formula  symmetry  system  lab value  functional  remark  surface energy per unit area [J m-2]
Pb5CdSe6(010)  C2/m, No. 12  t_film = 6.4 Å  -  r2SCAN  -  0.55
Ta2RuPt(100)  I4/mmm, No. 139  t_film = 8.1 Å  -  MACE-MPA-0 (machine-learned potential)  -  2.69
Bi2InO4F(010)  C2/m, No. 12  t_film = 3.4 Å  -  SevenNet-l3i5 (machine-learned potential)  -  0.44
TiO2(001)  Pnma, No. 62  t_film = 4.5 Å  TiO2 (rutile, P42/mnm): mean surface energy = 2.2 J/m² (calorimetry)  PBEsol  -  0.80
VPtGa(110)  I4mm, No. 107  t_film = 3.9 Å  -  PBEsol  -  1.90
ZrNbO4(001)  C2/m, No. 12  t_film = 6.4 Å  -  PBEsol  doubtful: a missing or small moment may come from starting with too little spin, or none  0.92
TaRh3(0001)  P63/mmc, No. 194  t_film = 8.8 Å  -  PET-OMat-S (machine-learned potential)  -  2.13
PdAuIn2(10-10)  P-3m1, No. 164  t_film = 10.9 Å  -  HSE06  doubtful: it includes the strain energy of another functional's geometry  0.73
NiTi2O5(001)  Cmcm, No. 63  t_film = 14.8 Å  -  LDA+U  doubtful: it includes the strain energy of another functional's geometry  1.82
U2SbN2(11-20)  P-3m1, No. 164  t_film = 5.7 Å  -  HSE06  doubtful: it includes the strain energy of another functional's geometry  0.96
PtTe(101)  P42/mmc, No. 131  t_film = 6.8 Å  -  PBEsol  -  0.54
CaMg2Rh(010)  Pnma, No. 62  t_film = 7.8 Å  -  PET-MAD-S 1.6 (machine-learned potential)  -  0.88
SrNi4P2  P42/mnm  (001) surface, 3.5 Å film  -  HSE06  doubtful: it includes the strain energy of another functional's geometry  1.12
LaTiAlGe2(100)  I-4m2, No. 119  t_film = 6.1 Å  -  r2SCAN  -  1.46
Tl2Cu2GeTe4(110)  Fmm2, No. 42  t_film = 16.5 Å  -  MACE-MPA-0 (machine-learned potential)  -  0.08
YPd5Al2  I4/mmm  (100) surface, 4.1 Å film  -  HSE06  doubtful: it includes the strain energy of another functional's geometry  1.52
Pd2AuZn(110)  Fm-3m, No. 225  t_film = 11.0 Å  -  r2SCAN+SOC  -  1.28
CaNi2SiAs  I4mm  (100) surface, 6.0 Å film  -  PET-OMat-S (machine-learned potential)  -  1.09
Li2EuGeS4(100)  I-42m, No. 121  t_film = 13.0 Å  -  HISS  doubtful: it includes the strain energy of another functional's geometry  0.46
Cu2SiTe3(100)  Imm2, No. 44  t_film = 8.4 Å  -  HSE06  doubtful: it includes the strain energy of another functional's geometry  0.28
BaGa2Ge2(100)  Cmcm, No. 63  t_film = 8.8 Å  -  r2SCAN  -  0.70
NbAu2Ag  R3m  (11-20) surface, 8.7 Å film  -  r2SCAN  -  1.34
MgCd3Zn2S6  P31m  (10-10) surface, 12.0 Å film  -  r2SCAN  -  0.40
RbGeF2Cl(010)  P21/m, No. 11  t_film = 12.0 Å  -  HSE06  -  0.11